Formula; Space group; Case; Functional; Remark; Result
CdSe; P4_2/mnm; +4.5% isotropic strain within the (100) plane; HSE06 hybrid DFT; doubtful: two programs disagree under PBEsol; energy relative to the unstrained cell 20.75 meV/atom
KSbF6; Fm-3m; +1.5% strain applied along the [001] axis; DFT (PBEsol); -; "energy relative to the unstrained cell 0.179 meV/atom; uniaxial stress, positive in tension 0.529 GPa"
Sr2CuO3; Immm; under biaxial strain of +3% in the (100) plane, other dimensions fixed; SevenNet-0 (machine-learned potential); -; "energy relative to the unstrained cell 19.91 meV/atom; mean in-plane stress, positive in tension 6.598 GPa"
Zr4Ir4FeCoNi2Al4; I-42m; +3% isotropic strain within the (001) plane; SevenNet-l3i5 (machine-learned potential); -; "energy relative to the unstrained cell 1.570 meV/atom; mean in-plane stress, positive in tension 0.128 GPa"
AgHg2GaTe4; I-42m; -0.75% biaxial strain in the (001) plane; DFT (PBEsol); -; "energy relative to the unstrained cell 0.505 meV/atom; mean in-plane stress, positive in tension -0.330 GPa"
Fe2Ni; Immm; -1% isotropic strain within the (010) plane; MACE-MPA-0 (machine-learned potential); -; "energy relative to the unstrained cell 0.938 meV/atom; mean in-plane stress, positive in tension -1.409 GPa"
MoPd7; I4/mmm; -1.5% biaxial strain in the (100) plane; GFN1-xTB (tight binding); -; "energy relative to the unstrained cell 3.389 meV/atom; mean in-plane stress, positive in tension -2.518 GPa"
Cs3Na6SbAs2O12; I222; +3% [010]/[001] shear strain; r2SCAN meta-GGA; -; "energy relative to the unstrained cell 0.760 meV/atom; shear stress 0.468 GPa"
TiSe3; Cmcm; under biaxial strain of +2.4% in the (010) plane, other dimensions fixed; r2SCAN+D3(BJ); -; "energy relative to the unstrained cell 9.595 meV/atom; mean in-plane stress, positive in tension 2.958 GPa"
InGaAlSb3; Cm; -1.5% strain applied along the [001] axis; r2SCAN meta-GGA; -; "energy relative to the unstrained cell 1.167 meV/atom; uniaxial stress, positive in tension -0.791 GPa"
Hg5ZnSe5Te; P3; +1% isotropic strain within the (0001) plane; PET-MAD-S 1.6 (machine-learned potential); -; "energy relative to the unstrained cell 1.487 meV/atom; mean in-plane stress, positive in tension 0.806 GPa"
In2Ga3Al3As8; P3m1; -2.4% isotropic strain within the (10-10) plane; PET-OMat-S (machine-learned potential); -; "energy relative to the unstrained cell 11.23 meV/atom; mean in-plane stress, positive in tension -3.032 GPa"
Pb2Cd2SnS5; I4mm; under biaxial strain of +1% in the (110) plane, other dimensions fixed; GAM; -; "energy relative to the unstrained cell 0.840 meV/atom; mean in-plane stress, positive in tension 0.759 GPa"
double perovskite NaLa2TaO6; -; +1.5% [010]/[001] shear strain; DFT (PBEsol); -; "energy relative to the unstrained cell 0.618 meV/atom; shear stress 0.972 GPa"
hexagonal Be3N2; -; -1.5% isotropic strain within the (0001) plane; PET-OMAD-S (machine-learned potential); -; "energy relative to the unstrained cell 5.679 meV/atom; mean in-plane stress, positive in tension -9.194 GPa"
ScInAl2N4; P3m1; -3% strain applied along the [0001] axis; PET-OMat-S (machine-learned potential); -; "energy relative to the unstrained cell 7.537 meV/atom; uniaxial stress, positive in tension -5.822 GPa"
wurtzite InP; P6_3mc; under biaxial strain of -2.4% in the (10-10) plane, other dimensions fixed; PET-OMat-S (machine-learned potential); -; "energy relative to the unstrained cell 13.84 meV/atom; mean in-plane stress, positive in tension -3.697 GPa"
Ba3SSe2; P-3m1; under biaxial strain of +2% in the (11-20) plane, other dimensions fixed; DFT-LDA; -; "energy relative to the unstrained cell 7.841 meV/atom; mean in-plane stress, positive in tension 1.964 GPa"
Ge6Se5Te; C2/m; under biaxial strain of -3% in the (010) plane, other dimensions fixed; MACE-MPA-0 (machine-learned potential); -; "energy relative to the unstrained cell 11.36 meV/atom; mean in-plane stress, positive in tension -3.113 GPa"
MgAl2O4 spinel; Fd-3m; +1.5% uniaxial strain along [111], other dimensions held; MACE-MPA-0 (machine-learned potential); -; "energy relative to the unstrained cell 2.488 meV/atom; uniaxial stress, positive in tension 5.416 GPa"
HgZn3SSe3; Cm; under biaxial strain of +2.4% in the (001) plane, other dimensions fixed; PET-OMat-S (machine-learned potential); -; "energy relative to the unstrained cell 10.22 meV/atom; mean in-plane stress, positive in tension 2.662 GPa"
Sr3Cu2Zn2As4; P-3m1; +2.4% isotropic strain within the (0001) plane; SevenNet-l3i5 (machine-learned potential); -; "energy relative to the unstrained cell 9.469 meV/atom; mean in-plane stress, positive in tension 2.673 GPa"
L21 MnFe2Si; -; under biaxial strain of +3% in the (001) plane, other dimensions fixed; MACE-MPA-0 (machine-learned potential); -; "energy relative to the unstrained cell 23.86 meV/atom; mean in-plane stress, positive in tension 10.91 GPa"
Ni3C; P6_322; +2.25% isotropic strain within the (10-10) plane; PET-MAD-S 1.6 (machine-learned potential); -; "energy relative to the unstrained cell 8.288 meV/atom; mean in-plane stress, positive in tension 6.212 GPa"
InGa3Tl4Se8; P3m1; under biaxial strain of +1% in the (0001) plane, other dimensions fixed; optPBE-vdW; -; "energy relative to the unstrained cell 1.164 meV/atom; mean in-plane stress, positive in tension 0.673 GPa"
C18H14O2Se2; P-1; under biaxial strain of +1.5% in the (010) plane, other dimensions fixed; r2SCAN+D3(BJ); -; "energy relative to the unstrained cell 0.306 meV/atom; mean in-plane stress, positive in tension 0.289 GPa"
wadsleyite (Mg2SiO4); Imma; +2.4% isotropic strain within the (001) plane; rigid-ion Morse (force field); -; "energy relative to the unstrained cell 10.17 meV/atom; mean in-plane stress, positive in tension 6.554 GPa"
Ag2SiTe3; Imm2; +1.5% strain applied along the [100] axis; PET-MAD-S 1.6 (machine-learned potential); -; "energy relative to the unstrained cell 0.458 meV/atom; uniaxial stress, positive in tension 0.377 GPa"
Ba6SiGeO2; I-42m; +3% [110] uniaxial strain, lateral dimensions fixed; DFT (PBEsol); -; "energy relative to the unstrained cell 5.109 meV/atom; uniaxial stress, positive in tension 1.903 GPa"
NbAu2; P6/mmm; -3% isotropic strain within the (11-20) plane; PET-MAD-S 1.6 (machine-learned potential); -; "energy relative to the unstrained cell 30.37 meV/atom; mean in-plane stress, positive in tension -10.36 GPa"
Mg6Si2NF; Fm-3m; +1.6% isotropic strain within the (111) plane; PET-MAD-S 1.6 (machine-learned potential); -; "energy relative to the unstrained cell 3.679 meV/atom; mean in-plane stress, positive in tension 2.362 GPa"
La2P; I4/mmm; -0.75% isotropic strain within the (001) plane; SevenNet-0 (machine-learned potential); -; "energy relative to the unstrained cell 0.621 meV/atom; mean in-plane stress, positive in tension -0.472 GPa"